## ordered InP₀.₇₅Sb₀.₂₅ (space group Amm2)
PET-MAD-S 1.6+D3(BJ) (machine-learned potential) results
shear modulus (Hill average): 25.78 GPa
Young's modulus (Hill average): 67.61 GPa
Poisson's ratio (Hill average): 0.311
Vickers hardness (empirical estimate): 3.893 GPa
longitudinal speed of sound in a polycrystal: 4.298 km/s
transverse speed of sound in a polycrystal: 2.249 km/s